Computed values

formula & space group & system & functional & result \\
\hline
ordered Cd$_{0.8}$Hg$_{0.2}$S$_{0.8}$Te$_{0.2}$ & Cm, #8 & -1.6% (001) biaxial strain & r²SCAN & calculated E$_g$ (direct) 0.484 eV \\
Ti3Rh6In2Sn & Immm & - & HSE06 & calculated E$_{gap}$ 0.00 eV \\